DFT results

monoclinic BaSrPtO3 [C2/m], (100) surface plane, 6.5 Å slab; DFT (PBEsol); ionization potential (IP) 2.19 eV
monoclinic Hf3PTe3 [P21/m], neutral missing Te atom (VTe) (3-fold site), 28-atom simulation cell, with respect to the elemental phases; PET-MAD-S 1.6 (machine-learned potential); energy of formation 3.15 eV
monoclinic NbSn2PtS8 [P2/m]; r2SCAN+D3(BJ)+SOC; DOS within ~0.4 eV of E_F 0.276 states/eV per atom
α-Sn, Mg at a substitutional site (MgSn), 1 out of 32; optB88-vdW; substitution energy E_sub 0.51 eV
CaNi3PdGa6 [Amm2]; PET-OMat-S (machine-learned potential); aggregate shear-wave velocity V_S 2.145 km/s; Debye characteristic temperature from elastic data 286.8 K
tetragonal LaCuZnGa2 [I-4m2], (100) surface plane, 6.4 Å slab; DFT (r2SCAN); work function Φ 3.74 eV
monoclinic Y2CoSi2 [C2/m], (010) surface plane, 4.1 Å slab; HSE12 (remark: doubtful: it includes the strain energy of another functional's geometry); specific surface energy 1.62 J/m2
B2 FeSi, (110) surface plane, 5.8 Å slab; HISS; DOS within ~0.2 eV of E_F 0.253 states/eV per atom
ZrNiAl-type GdPdAl, (10-10) surface plane, 6.2 Å slab; optPBE-vdW; spin polarization P close to the Fermi level -47.44 %; largest atomic spin magnetic moment 6.772 μ_B
monoclinic W2Mo3S9Se [Cm], 2D slab, 2-layer-thick film; DFT (r2SCAN); calculated direct band gap 1.725 eV
hexagonal Ag6InSn [P-6m2], Sn-site Ga (GaSn), 1 out of 6; r2SCAN+SOC (remark: doubtful: it includes the strain energy of another functional's geometry); substitution energy E_sub -0.03 eV
orthorhombic Co6HfZrTiSi6 [Fmm2]; DFT (PBEsol); calculated bandgap energy 0.00 eV
MgBe2P2 [P-3m1]; hybrid DFT (HSE06); calculated bandgap energy 1.29 eV
hexagonal Mg3Y3AuCu2 [P-62m], (10-10) surface plane, 6.4 Å slab; DFT (PBEsol); specific surface energy 1.28 J/m2
orthorhombic ZrTaC2 [Pmmn]; DFT (r2SCAN); formation enthalpy -0.93 eV per atom
LaSc2Ni [P4/mmm], Mn substituting for Ni, 1 in 8; DFT (r2SCAN); a-axis length 3.255 angstrom; lattice constant c 8.630 angstrom; average distance from the impurity site to the 8 nearest atoms 2.717 angstrom; volume change per atom 0.060 %
hexagonal Sc2Mn3Ge [P63/mmc]; hybrid DFT (HSE06) (remark: doubtful: it includes the strain energy of another functional's geometry); formation enthalpy 0.59 eV per atom
Ba4SbTe2Br [I4/mmm], (100) surface, 6.9 Å film; SCAN (remark: doubtful: it includes the strain energy of another functional's geometry); specific surface energy 0.30 J/m2
hexagonal MgCdZnS3 [P63mc], (10-10) surface plane, 10.3 Å slab; hybrid DFT (HSE06); ionization potential (IP) 4.86 eV
InAl4AsSb4 [R3m]; SevenNet-l3i5 (machine-learned potential); formation enthalpy -0.19 eV per atom
orthorhombic Hf3Zr2TiGe3 [Amm2]; DFT (r2SCAN); formation enthalpy -0.70 eV per atom
monoclinic ZrTiTe3 [P21/m], (010) surface plane, 7.6 Å slab; DFT-LDA (remark: doubtful: it includes the strain energy of another functional's geometry); specific surface energy 0.86 J/m2
orthorhombic Ni4Cu4AlIn5 [Amm2]; hybrid DFT (HSE06) (remark: doubtful: it includes the strain energy of another functional's geometry); formation energy referenced to the I4mm phases of Ni2Cu2Al3 and Ni2Cu2In3 22.38 meV atom⁻¹
rhombohedral Ta6VC7 [R-3m], Ta-site W (W_Ta) (site 1 of 3), W doping level: 16.7%; WC; DOS within ~0.4 eV of E_F 0.379 states/eV per atom